Sr8LaY7Te4S12 in R3m, (10-14) surface
functional: DFT-PBEsol
surface formation energy: 0.49 J/m²

rhombohedral ordered MnGe₀.₂₅Si₀.₇₅ in #146, (31̄2̄1) surface
functional: DFT-r2SCAN
surface formation energy: 1.64 J/m²